Simulation summary

crystal & space group & case & method & remark & result \\
\hline
O vacancy with 2 N in place of 2 O beside it near the interface of amorphous Al2O3 on amorphous In3GaZn2O8 & - & depth in a-In3GaZn2O8 = 0.4 Å, relative to interface 1 & HSE06 hybrid DFT & one site in one model; a metastable level; the glass itself may hold the carrier; an unsure charge correction; this method missed its lab check & E_t − E_v (+4/+3), a-In3GaZn2O8 2.17 eV \\
diamond cubic Si & Fd-3m & Sb on Si's site next to interstitial H, net spin 0 μB at charge +2 and 1 μB at charge +1 & r2SCAN meta-GGA & one charge is never the lowest (negative U); the pair isn't bound at some charges; such barriers missed their lab check, and real ones can be far lower & Marcus-theory energy barrier to electron capture, initial charge +2 0.80 eV; E_b,p (classical, CC diagram, q = +1 before capture) 0.58 eV; E_b (Marcus), hole capture, q = +1 0.45 eV \\
CH2CHC on CsCl-structured RuSi(110), mixed Ru/Si termination & - & - & r²SCAN+rVV10//rev-vdW-DF2 & the same calculation in rev-vdW-DF2 missed its lab check & energy of formation from CH4(g) and H2(g) 3.62 eV \\
antipolar orthorhombic Pbca Hf0.5Zr0.5O2 with a bismuth cation fraction of 12.5% and a compensating oxygen-vacancy concentration of 3.12% of O sites & - & zero stress, one Hf14Zr14Bi4O62 special quasirandom structure (SQS) & HSE06 on r²SCAN+rVV10 geometries & not checked against measurements & highest occupied energy level vs. that of the polar Pca2_1 polymorph, aligned on the anions 0.06 eV; ΔE_CBM vs polar Pca21 phase (anion alignment) 0.11 eV \\
aqueous conversion of [CeCl(OH)(H2O)6]⁺ (dodecahedral, doublet) to [CeCl(OH)(H2O)5]⁺ (pentagonal bipyramidal, doublet) & - & reaction balanced with liquid water & ωB97M-V/SMD//B3LYP-D4 with no outer waters & not checked against measurements & standard free energy change ΔG° at 25 °C 2.9 kJ/mol \\
InGaZnO4 with an amorphous structure & - & O atom (bonded to 1 Ga and 2 Zn; 3.12 Å from the defect) at an O vacancy holding one H (charge -1; as H on metal; the missing O was bonded to 2 Ga and 2 Zn; nearest metals Zn at 2.0 Å, Ga at 2.0 Å, Zn at 2.0 Å, Ga at 2.4 Å and Zn at 3.3 Å) & r2SCAN meta-GGA & such values missed their lab check; a learned potential made the glass; metals trap two of the electrons, and in HSE06 such forms are almost never as stable as charge +1 & nuclear quadrupole coupling constant C_Q of ¹⁷O -3.34 MHz; EFG asymmetry parameter η 0.65 \\
Gd-for-Zr substitution at the (100)-plane 180° ferroelectric domain wall in o-phase (Pca2_1) ZrO2 & - & with the tetragonal pattern reversed and the polar layers in register, charge -1, defect at (0, 0, 0) of the non-polar parent's cell, one defect per 51 Å² of wall, wall moving with oxygen crossing the cation plane & r²SCAN+rVV10 & not checked against measurements; uncorrected for its images' field, which can attract the wall & energy barrier for the DW to step through the point defect, easy direction of motion 0.017 eV; E_b (wall step through the defect, harder direction) 0.187 eV; overall energy barrier for the domain wall to pass the defect, easier direction 0.275 eV; overall activation energy for the domain wall to cross the defect, harder direction 0.278 eV \\
surface reaction Al(CH3CH(CH2)CH3)3Cl(ads) + RuCl3(ads) → Al(CH3CH(CH2)CH3)2Cl(ads) + Ru(CH3CH(CH2)CH3)Cl3(ads) on RuAl(100) with Al termination & - & - & r²SCAN+rVV10//rev-vdW-DF2 & the same calculation in rev-vdW-DF2 missed its lab check; a bond is so stretched that an adsorbate may be little more than its pieces; the barrier may be far too high, as the path may not begin at the reactant's lowest pose; only an estimate, as no saddle converged & activation energy relative to the separately adsorbed reactants 0.77 eV \\
isolated slab with 3 metal-atom layers built from bulk P42/nmc Hf0.5Zr0.5O2 in the (101) orientation & - & cations ordered in alternating Hf and Zr planes, 4 H2O added to each face of the 45 Å² surface cell, Miller indices for a 3.6 × 3.6 × 5.2 Å cell & r²SCAN+rVV10 & the same calculation in HSE06 missed its lab check; it may have no barrier to the lower form; sensitive to the arrangement of H; only metastable; the k-mesh can miss a band edge & IP (bulk VBM, higher-vacuum-level side) 5.86 eV; E_vac − E_VBM(bulk) on the side with the lower vacuum level 5.83 eV \\
amorphous indium gallium zinc oxide with an atomic ratio of In:Ga:Zn = 1:1:4 & - & Ga atom (bonded to 4 O; 3.75 Å from the defect) at an O vacancy (charge 0; the missing O was bonded to 1 In, 1 Ga and 1 Zn; nearest metals In at 1.9 Å, Zn at 2.0 Å, Ga at 2.0 Å, Zn at 3.2 Å and Zn at 3.3 Å) & r2SCAN meta-GGA & such values missed their lab check; a learned potential made the glass; it may ionize in a larger cell & quadrupole interaction constant C_Q of the ⁷¹Ga nucleus -14.6 MHz; EFG asymmetry parameter η 0.81 \\
NiAs-type platinum monobismuthide & P63/mmc, No. 194 & monocrystalline with (10-11) top facet, current flow along [-12-10], zero surface specularity & r²SCAN + a Boltzmann size-effect model & not checked against measurements; its bulk resistivity comes from a calculation that missed its lab check & thin-film resistivity at 295 K and 5 nm thickness 20.1 μΩ·cm; thin-film resistivity at 295 K and 10 nm thickness 15.1 μΩ·cm; thin-film resistivity at 295 K and 20 nm thickness 12.6 μΩ·cm \\
MgO & Fm-3m & Al on Mg's site, charge +1, no free-carrier scattering, 1e20 defects/cm³ & PBEsol (partly with r²SCAN force constants) + T-matrix and Boltzmann transport & the same calculation in r2SCAN missed its lab check on dopants that give free carriers & average phonon-defect scattering rate at 2 THz due to the mass difference only 0.0012 ns⁻¹; average phonon-defect scattering rate at 3 THz due to the mass difference only 0.0069 ns⁻¹; average phonon-defect scattering rate at 4 THz due to the mass difference only 0.025 ns⁻¹; average phonon-defect scattering rate at 6 THz due to the mass difference only 0.21 ns⁻¹; average phonon-defect scattering rate at 8 THz due to the mass difference only 2.5 ns⁻¹; average phonon-defect scattering rate at 12 THz due to the mass difference only 1.3 ns⁻¹ \\
one H2 molecule on free-standing monolayer 1H-WSe2 with two Se vacancies, one in each face and as close as they can be & - & dissociated and chemisorbed & HSE06-D3(BJ) on r²SCAN+rVV10 geometries & one such state, which may not be the lowest & theoretical HOMO–LUMO gap at the Γ point in a periodic sheet of 79 atoms 1.23 eV \\
β-Si3N4(0001) with 6.0 × 10¹⁴ cm⁻² OH and 6.0 × 10¹⁴ cm⁻² NH & - & reaction O-H* + Ru(chd)(CO)3 → O-Ru(CO)3(chd·H)* (Ru(chd)(CO)3 = tricarbonyl(1,3-cyclohexadiene)ruthenium), surface cell area 1.50 nm², p = 10 Pa & transition-state theory on HSE06-D3(BJ)//r²SCAN+rVV10 & r2SCAN+rVV10 missed its lab check on sticking probabilities; a lower path may exist; the slab has a lower form; with estimated vibrations & log10 of the rate constant from the adsorbed state in s⁻¹ at 250 °C 1.1 \\
Σ11(332)[1-10] STGB in bcc Fe & - & - & r2SCAN meta-GGA & not checked against measurements; r2SCAN probably overstates its magnetism & work of separation relative to the crystal's relaxed free surfaces 4.07 J m-2 \\
gaseous SiOBr & - & name: bromooxosilicon & binary-encounter-Bethe (BEB) theory on Hartree-Fock orbitals with an ωB97M-V threshold & not checked against measurements & peak total electron-impact ionisation cross-section 7.73 Å²; peak position of the electron-impact ionization cross section 72 eV \\
bare TiN(100) slab & - & RuO4 adsorbed on a full inhibitor layer of trimethoxy(propyl)silane (bound by Si(nPr)(OMe)3 → SiC5H13O2* + CH3O*; 1.7 per nm²), surface cell area 1.78 nm², p = 10 Pa & transition-state theory on rev-vdW-DF2//r²SCAN+rVV10 & not checked against measurements; with estimated vibrations & base-10 logarithm of the equilibrium fractional coverage of the intact adsorbate at 250 °C, without reactions 0.0 \\
gas-phase dissociative ionization e⁻ + InMe2(OSiH3) → InMe(OSiH3)⁺ + CH3 + 2 e⁻ & - & - & ωB97M-V//ωB97X-D3(BJ) & not checked against measurements & reaction threshold energy from thermochemistry at 0 K 9.41 eV \\
gaseous WS2 & - & name: tungsten disulfide & ωB97M-V without VV10//ωB97X-D3(BJ) & not checked against measurements; a ground state's spin is unsure & electronic contribution to the mean static polarizability 13.8 Å^3 \\
ruthenium (0001) bearing a complete H adlayer in the fcc positions & - & F atom (in C4HF6; bonded to C; F-C 1.31 Å; one of 2 alike) of reacted hexafluorobutadiene (turned into C4HF6 (with H from the slab, on Ru)), 0.99 nm⁻² coverage & r²SCAN ΔSCF on r²SCAN+rVV10 geometries & its lab check passed, but had no case like this; other products may be lower & F 1s BE (vs. E_F, one-point calibration to experiment) 687.60 eV \\
the gas-phase dissociative electron attachment e⁻ + Hf(OMe)4(NHMe2) → Hf(OMe)4⁻ + HNMe2 & - & - & r²SCAN-D4//ωB97X-D3(BJ) & not checked against measurements & reaction threshold energy from thermochemistry at 0 K 1.37 eV \\
the gas-phase reaction SiH2(NMe2)2 + NH3 → SiH2(NH2)(NMe2) + HNMe2 & - & - & transition-state theory on PBE0-D3(BJ) & not checked against measurements; the barrier from the reactants' complex may be much higher & log10 of the effective first-order rate constant in s⁻¹ for 100 Pa of coreactant at 200 °C -8.9; log10 of the effective first-order rate constant in s⁻¹ for 100 Pa of coreactant at 300 °C -7.0; log10 of the effective first-order rate constant in s⁻¹ for 100 Pa of coreactant at 400 °C -5.7 \\
6-atom Zn cluster on the W(110) surface & - & most stable configuration found, no reaction with the surface & DFT (PBEsol) & the same calculation in r2SCAN+rVV10 missed its lab check; a larger cell may hold a lower, longer shape & binding energy per atom relative to isolated adatoms (positive = bound) 0.25 eV; E_detach (one atom to an isolated adatom) 0.39 eV; formation energy per atom with respect to bulk metal -0.50 eV; E_b/n relative to isolated gas-phase atoms (positive = bound) 2.08 eV; energy required to break up into separate 4- and 2-atom clusters on the surface 0.56 eV; energy required to break up into separate 3- and 3-atom clusters on the surface 0.62 eV \\
single In atom on freestanding monolayer h-BN with a tetravacancy (one B and its three nearest neighbours missing) & - & at its final position after adsorption & r²SCAN+rVV10 & this method missed its lab check & out-of-plane distance from the centre plane of the sheet 1.90 Å \\